Simulation summary

Task: estimate the DFT (r2SCAN) result for In2ZrF11 in No. 72.
Answer: electrons per atom (filled shells, In 5s) 0.4, band centre from the valence band top (filled shells, In 5s) -4.79 eV, electrons per atom (filled shells, In 5p) 0.5, band centre from the valence band top (filled shells, In 5p) -3.00 eV, electrons per atom (filled shells, Zr 4d) 1.4 and band centre from the valence band top (filled shells, Zr 4d) -2.93 eV